Simulation summary

At the r2SCAN+rVV10 level, Ba$_2$RhN (barium rhodium nitride) (P4/mmm, #123) shows a relative change in magnetic moment per unit volumetric strain, (dM/M)/(dV/V) of -3.12 and a hydrostatic bulk modulus of 49.1 GPa.
At the r2SCAN level, the Nb-W compound NbW$_2$ (Fmmm, #69) shows an elastic tensor component C$_{44}$ of 141 GPa, an elastic tensor component C$_{55}$ of 103 GPa and an elastic tensor component C$_{66}$ of 92.4 GPa.
According to r2SCAN, kesterite Cu2ZnSnSe4 (I-4) has an elastic tensor component C$_{11}$ of 85.9 GPa, an elastic tensor component C$_{12}$ of 53.4 GPa, an elastic tensor component C$_{13}$ of 53.1 GPa, an elastic tensor component C$_{33}$ of 85.8 GPa, an elastic tensor component C$_{44}$ of 37.4 GPa and an elastic tensor component C$_{66}$ of 37.4 GPa.
At the r2SCAN level, the Sc-Mg-Pd-Au compound ScMgPdAu (F$\bar{4}$3m, #216) shows a Sc-3d N(E$_F$) per eV per Sc atom of 0.96, a Pd-4d N(E$_F$) per eV per Pd atom of 0.17 and an Au-5d N(E$_F$) per eV per Au atom of 0.076.
According to r2SCAN, the Mg-Ir-In compound MgIrIn (P4$_2$/mmc, #131) has a magnesium electric field gradient (V$_{zz}$) of 4.08 ×10²¹ V/m², a Mg quadrupolar asymmetry parameter η$_Q$ of 0.61, a Mg quadrupolar coupling magnitude of 19.7 MHz, a Mg NQR frequency ν$_{NQR}$ (highest line) of 5.55 MHz, an indium electric field gradient (V$_{zz}$) of 32.5 ×10²¹ V/m² and an In quadrupolar asymmetry parameter η$_Q$ of 0.46.
According to r2SCAN, Ti$_{12}$Al$_3$Si (titanium aluminum silicide) (Pmmm, #47) has a volume magnetization μ$_{0M}$ of 0.047 T and a P(E$_F$) of 7 %.
According to r2SCAN, the La-Ni-Ga compound La$_2$NiGa$_7$ (P$\bar{4}$m2, #115) has a La-5d N(E$_F$) per eV per La atom of 0.49, a La-4f N(E$_F$) per eV per La atom of 0.10, a Ni-3d N(E$_F$) per eV per Ni atom of 0.56, a Ga-4s N(E$_F$) per eV per Ga atom of 0.047 and a Ga-4p N(E$_F$) per eV per Ga atom of 0.19.
According to r2SCAN, the La-Pd-Sn compound La$_5$PdSn$_2$ (Pbam, #55) has an imaginary dielectric function ε$_2$ (interband only) at 3 eV of 9.8 and an imaginary dielectric function ε$_2$ (interband only) at 5 eV of 7.6.
According to HSE06, ZnGeO$_3$ (Pmma, #51) has a computed energy gap of 2.96 eV.
According to r2SCAN, the Y-Co-Zn compound YCo$_6$Zn$_6$ (Immm, #71) has a mean Y Bader volume of 14.4 Å^3, a mean Co Bader volume of 13.1 Å^3 and a mean Zn Bader volume of 13.8 Å^3.
According to r2SCAN, V3Mo3B4 (Amm2) has a shortest B–B distance of 1.82 angstrom, a distance between the nearest vanadium and boron atoms of 2.29 angstrom and a distance between the nearest molybdenum and boron atoms of 2.33 angstrom.
According to r2SCAN, Hf4IrGa3 (Pmm2) has a mean Hf Bader volume of 15.2 Å^3, a mean Ir Bader volume of 25.6 Å^3 and a mean Ga Bader volume of 20.4 Å^3.
According to r2SCAN, the La-Ni-In compound La$_4$NiIn$_{12}$ (Im$\bar{3}$m, #229) has an imaginary dielectric function ε$_2$ (interband only) at 3 eV of 8.8 and an imaginary dielectric function ε$_2$ (interband only) at 5 eV of 8.2.
At the r2SCAN level, the Er-Ga compound Er$_5$Ga$_3$ (P6$_3$/mcm, #193) shows a net moment of the non-4f electrons of 0.83 μB per formula unit, a magnetization excluding 4f moments of 0.048 T and a P(E$_F$) in % without 4f magnetic moments of 1.
According to r2SCAN, the Hf-Pd-Au compound Hf$_3$Pd$_{12}$Au (P4/mmm, #123) has a computed energy gap of 0.00 eV.
At the r2SCAN level, TiFeIrIn (F-43m) shows a formation energy of -0.37 eV atom⁻¹.